At the r²SCAN level, tetragonal dicobalt boride (No. 140) (remark: metallic, and in good metals electrons carry most of the heat) shows a carrier thermal conductivity LσT at 300 K calculated with PBEsol of 49 W/mK, a B/G of 2.10, a compressional wave velocity of 7.43 km s⁻¹, a speed of sound (transverse waves) of 4.01 km s⁻¹, a Debye sound velocity v_D of 4.47 km s⁻¹, a Debye temperature (Θ_D) of 650 K and a κ_L,min of 2.0 W/mK.